DFT results

formula	symmetry	system	theory	remark	result
KNa2Sb	-	(110) film, about 8 Å thick, with In for the outermost Na	r2SCAN meta-GGA	-	electron work function 2.6 eV
monoclinic Pt₂CoNi₃	Pm, No. 6	-	HSE06 hybrid DFT	doubtful: it includes the strain energy of another functional's geometry	mixing energy relative to NiPt and NiCo in the P2/m structure -83.27 meV atom⁻¹
trigonal IrRuSrO₆	P312, No. 149	Fᵢ[0] defect, 27-atom cell	r2SCAN meta-GGA	doubtful	maximum host-atom displacement Δr_max 0.206 angstrom
GaSF	Pnnm	sheet, 2 layers	rVV10	doubtful	reciprocal of the direction-averaged inverse hole effective mass 2.948 m₀
tetragonal ZnHg₂Cd₂Te₅(100) surface	I-4m2, No. 119	6.8 Å film	r²SCAN+D3(BJ)-ATM	-	calculated direct gap Eg,dir 1.242 eV
monoclinic Ir₄RuMn	P2/m, No. 10	-	GGA-PBEsol	-	volume 13 Å3/atom
hexagonal ZnCu₆Pd	P-6m2, No. 187	Pt_Pd defect, 1 in 6	HSE06 hybrid DFT	-	DOS near EF (about ±0.4 eV) 0.245 states/eV per atom
MoRu4Co	P-6m2	(11-20) surface, 5.4 Å film	r2SCAN meta-GGA	-	electron work function 4.4 eV
InSiTe₃	-	Ga_In defect in a sheet, 1 in 6	r2SCAN meta-GGA	-	ΔE_sub 0.6 eV
monoclinic Rh₂AsSb(001) surface	P2₁/c, No. 14	11.5 Å film	r2SCAN meta-GGA	-	electron work function 4.8 eV
Zn6S3Se2Te	P3m1	neutral O interstitial, 36-atom cell, from the pure elements	DFT-LDA	doubtful: it includes the strain energy of another functional's geometry	formation enthalpy -0.6 eV
V2Se3	P21/m	(010) surface, 6.5 Å film	PBEsol+DMFT	-	largest lasting magnetic moment of any d shell in the paramagnetic regime 0.683 μB; maximum short-time (τ = 0) d-shell moment 1.987 μB; quasiparticle mass enhancement 1.693